Simulation summary

Si, complex formed by a lithium interstitial and indium at a substitutional site (Li$_{\mathrm{i}}$–In$_{\mathrm{Si}}$), charge 0, C3v symmetry, atom: the defect's Li, with 9 Si and 1 In as neighbours by HSE06 at r2SCAN's lattice → highest single-atom vibrational wavenumber in a 64-site cell with one k-point and all other atoms frozen 414 cm⁻¹
reaction of the SiGe model cluster Ge(OH)$_3$-SiH$_3$ with HF$_2$⁻ and NH$_4$⁺ in water that breaks the Ge–Si bond, 3 additional explicit waters, 1 M preassociated etchant, second alternative path, associative mechanism by r2SCAN-D4/SMD//B3LYP-D4 (remark: this method missed its lab check; a structure keeps a stray imaginary mode; ωB97M-V's barriers for Ge and SiGe are far above those from measured etch rates) → maximum Gibbs energy rise from the reactants or any minimum to a later transition state at 25 °C 154.0 kJ mol⁻¹